Simulation summary

With PET-OMat-S (machine-learned potential), we obtain for SnSiGe₂S₈ (C2) a ΔE_f of -0.36 eV atom⁻¹.
Calculations on a neutral Be vacancy (VBe) (6-fold site) in ScBe₅ (P6/mmm) (supercell of 36 atoms) with DFT (r2SCAN) yield a mean radial displacement of the defect's first coordination shell (positive outward) of 0.010 Å and a maximum host-atom displacement Δr_max of 0.147 Å.
With MACE-MPA-0 (machine-learned potential), we obtain for CuNaSe(100) (P4/nmm) (film thickness 4.0 Å) a surface energy σ of 0.36 J/m².
In the lab, bulk CdO (Fm-3m) shows an optical gap of 2.3 eV. With DFT (PBEsol), we obtain for CdO(110) (F-43m) (film thickness 10.8 Å) a calculated band-gap energy of 0.43 eV.